Calculated properties

monoclinic HfO2, Lu_{Hf}-F_{O} complex, charge -1, spin 1/2, on the O site with 3 Hf at a mean 2.08 Å, about C1 symmetry, nucleus: Hf with 7 O at 2.04 to 2.26 Å, 5.65 Å from the atom with the most spin by HSE06 (remark: hardly checked against measurements for such a metal; the orbital term is left out, and may be large; the isotropic part lacks core polarization) => ¹⁷⁷Hf HFC principal value A_ii (lowest in magnitude) 16.8 MHz, hafnium-177 hyperfine interaction tensor eigenvalue with the middle absolute value 17.9 MHz, largest-magnitude principal value of the ¹⁷⁷Hf hyperfine tensor 18.4 MHz